According to MACE-MPA-0+D3(BJ) (machine-learned potential), Ca2CrO6Sb [C2/m] has a bulk modulus of 163 GPa.
According to GGA-PBEsol, AlHfS2 [R-3m] (using the HfInS2 cell parameters) has a bulk modulus of 17 GPa.
According to r²SCAN, NbW5 [C2/m] has a bulk modulus of 293 GPa.
At the GGA-PBEsol level, Mg3Zn3Se5Te [P3m1] shows a bulk modulus of 53 GPa.
According to r2SCAN+D3(BJ), Na2PdBr6 [R-3] has a bulk modulus of 18 GPa.
According to r²SCAN, GeTi2 [I4/mcm] has a bulk modulus of 139 GPa.
At the PET-MAD-S 1.6 (machine-learned potential) level, AsBr5Sr4 [C2/m] shows a bulk modulus of 19 GPa.
At the GGA-PBEsol level, perovskite cadmium metatitanate [Pnma] shows a bulk modulus of 206 GPa. In experiments on it, the bulk modulus is 212 GPa (perovskite, isotropic aggregate).